Computed values

rutile magnesium fluoride [P42/mnm, tetragonal] | Boltzmann equation in r2SCAN | relative coherence contribution to the lattice thermal conductivity at 300 K (BTE, r2SCAN): 2.00 % | lattice thermal conductivity anisotropy ratio κ_max/κ_min at 300 K (BTE, r2SCAN): 1.60 | lattice contribution to the thermal conductivity along the least conducting axis at 300 K, calculated by solving the BTE with the r²SCAN functional: 18.68 W m⁻¹ K⁻¹ | average phonon linewidth-to-frequency ratio at 300 K from the Boltzmann transport equation with r2SCAN: 1.20 % | isotropic average of the lattice thermal conductivity at 300 K at the r2SCAN level: 22.39 W m⁻¹ K⁻¹ [measured: thermal conductivity = 14.65 W/(m K) (polycrystal, 329 K, hot-pressed)]